Simulation summary

PtSSe in P3̄m1, isolated sheet, 2-layer by BEEF-vdW → cleavage energy Ecl 0.21 J m-2
W₂Mo₃S₄Se₆ in Cm, isolated sheet, 2-layer by HSE06+D3(BJ) → computed smallest valence-to-conduction band gap at the same k-point 1.939 eV
Sr2MgS3 in P-3m1, (10-10) surface, 14.0 Å film by HISS → computed smallest valence-to-conduction band gap at the same k-point 3.029 eV
Sc5Pd4Zn in P4/mmm, neutral Sc-on-Zn antisite, 40-atom cell, from the pure elements by PET-OMAD-S (machine-learned potential) → E_f 1.58 eV
Sn₃AsTe₂ in P1̄, P_{Te}, 1 in every 12 substituted by GGA-PBEsol → lattice parameter a 6.007 Å, b-axis lattice constant 7.480 Å, lattice constant c 8.479 Å, avg. dopant–NN distance (6 neighbors) 2.852 Å, relative change in mean atomic volume -2.101 %
CuNiO2 in C2/m, (100) surface, 12.1 Å film by LDA → computed Eg 0.00 eV [lab value: CuNiO2 (phase not stated): band gap 2.4 eV (sol-gel film on p-Si)]
Sr₂Pt₈Sb₅P₇ in P1 by r²SCAN → mean P–neighbor distance (4 nearest neighbors) 2.443 Å
Ta₂Pd₉Zn in P4/mmm, W_{Ta}, 1 in every 8 substituted by optB88-vdW → electronic density of states near the Fermi level (within about 0.4 eV) 0.548 states/eV per atom